Mg₂CdS₃ (Cmc2₁, orthorhombic) was studied in r2SCAN+rVV10, where its ΔHf equals -1.37 eV atom⁻¹. Within r2SCAN+rVV10, NiGeO₄ (Pnma, orthorhombic) is found to have a ΔHf of -1.39 eV atom⁻¹. Within r2SCAN+rVV10, AsSe2 (C2) is found to have a ΔHf of -0.09 eV atom⁻¹. Within r2SCAN+rVV10, Rb4Sc19In10 (P-3m1) is found to have a ΔHf of -0.38 eV atom⁻¹.